First-principles data

Formula	Case	Functional	Remark	Coverage-induced shift of the proposed path's energy maximum (vs. clean surface, gas-phase reference) [eV]
reaction AlH3(N(CH3)3)* → AlH3* + N(CH3)3* on Al/Co-terminated CoAl(110) precovered with 6.6 Cl per nm²	surface cell area 0.91 nm²	RPBE//rev-vdW-DF2	the clean surface was searched harder than the layer; no saddle was found on the path	0.99
TaBr5* dissociation to TaBr4* + Br* on the (110) face of Al-terminated Al3Ta carrying 7.2 CH3 per nm²	surface cell area 1.4 nm²	rev-vdW-DF2	this method missed its lab check on clean surfaces' barriers; the layer has a lower arrangement that the search missed; the layer rearranges into a lower form than its reference; no saddle was found on the path; it binds differently on the clean surface	2.49